Computed values

* GaAl$_2$N$_3$ [Cm], +1% (001) biaxial strain: GGA-PBE volume 11.2 Å³ per atom